DFT results

Calculations on an O atom (bonded to 1 Ga and 3 Zn; 3.46 Å from the defect) at interstitial H (charge -1; as a hydroxyl; nearest metals Zn at 2.5 Å, In at 2.5 Å, In at 2.7 Å, Zn at 2.7 Å and Zn at 2.8 Å) in a-InGaZnO4 (cooling rate 270 K/ps) with HSE06 on r²SCAN geometries (remark: such values missed their lab check; a learned potential made the glass; the structure isn't a minimum in HSE06; it may ionize in a larger cell; metals trap two of the electrons, and in HSE06 such forms are almost never as stable as charge +1; includes a lasting rearrangement of the glass) yield a nuclear quadrupole coupling constant C_Q of ¹⁷O of -2.99 MHz.